Simulation summary

GGA-PBEsol run on Li-Ti co-doped wurtzite AlN with 4.17% Li and 8.33% Ti on the cation sites, zero pressure, single Al₄₂Ti₄Li₂N₄₈ SQS realization, uniform (no nucleation or domain walls) switching through the layered hexagonal structure (remark: the same calculation in r2SCAN+rVV10 missed its lab check; real films switch at far lower fields) finished: forward intrinsic coercive field (maximum-slope estimate from the switching path) = 19.0 MV/cm, intrinsic coercive field from the maximum slope of the switching path, backward = 18.7 MV/cm